Simulation summary

harmonic transition-state theory on r²SCAN+rVV10//rev-vdW-DF2 run on the reaction Rh(acac)(cod)* → Rh(cyclo[CH2CH2CHCHCH2CHCHCH])(acac)* + H* on Rh(111) precovered with 7.6 O per nm², 1.57 nm² cell, acac: acetylacetonate, cod: 1,5-cyclooctadiene (remark: the same calculation in rev-vdW-DF2 missed its lab check on clean surfaces' barriers; the layer has a lower arrangement that the search missed; the layer rearranges into a higher form than its reference, and a lower one may exist; the search may have missed a lower arrangement of the layer; the slab's lower magnetic state isn't used; may be too fast, as any rise to the separated fragments isn't counted) finished: log10 of the reaction probability per collision from the gas (300 °C, if the layer doesn't block it) = -0.4
harmonic transition-state theory on r²SCAN+rVV10//rev-vdW-DF2 run on reaction HI* → H* + I* on Ir(111) precovered with 1.9 hfac per nm², 1.61 nm² cell, hfac: hexafluoroacetylacetonate (remark: the same calculation in rev-vdW-DF2 missed its lab check on clean surfaces' barriers; any barrier to entering the layer is left out; the saddle is mainly another motion than the bond's breaking) finished: log10 of the reaction probability per collision from the gas (300 °C, if the layer doesn't block it) = 0.0
harmonic transition-state theory on r²SCAN+rVV10//rev-vdW-DF2 run on MoO2Br2* → MoOBr2* + O* step on Si-terminated t-MoSi2(112) at a CH3 precoverage of 6.5 nm⁻², slab area 1.24 × 10⁻¹⁴ cm² per cell (remark: the same calculation in rev-vdW-DF2 missed its lab check on clean surfaces' barriers; the layer has a lower arrangement that the search missed; the saddle has no imaginary mode on a rigid slab; the surface itself rearranges; the layer rearranges into a higher form than its reference, and a lower one may exist; may include a further rebuilding of the surface; may be too fast, as any rise to the separated fragments isn't counted) finished: log10 of the reaction probability per collision from the gas (300 °C, if the layer doesn't block it) = 0.0
harmonic transition-state theory on rev-vdW-DF2 run on Al(CH3)3* → Al(CH3)2* + CH3* on Mo(321) with 7.2 CH3/nm² preadsorbed, slab area 1.11 × 10⁻¹⁴ cm² per cell (remark: this method missed its lab check on clean surfaces' barriers; the saddle has no imaginary mode on a rigid slab; the layer rearranges into a higher form than its reference, and a lower one may exist; the search may have missed a lower arrangement of the layer; may be too fast, as any rise to the separated fragments isn't counted) finished: log10 of the reaction probability per collision from the gas (300 °C, if the layer doesn't block it) = -9.4